DFT results

SnPbGe2Te6 (P312) by vdW-DF3-opt2 (remark: doubtful: the cell and its end members may not have kept one structure) => mixing enthalpy with respect to P-31m SnGeTe<sub>3</sub> and P-31m PbGeTe<sub>3</sub> -4.323 meV per atom